Simulation summary

When Nb2V2IrAl (Cmcm) is calculated with r²SCAN, the average volume per atom is 15.3 A^3/atom.